First-principles data

Q: What does PET-MAD-S 1.6 (machine-learned potential) give for TiMo$_{2}$VSi$_{4}$ in Pmm2, No. 25?
A: The bulk elastic modulus is 173 GPa.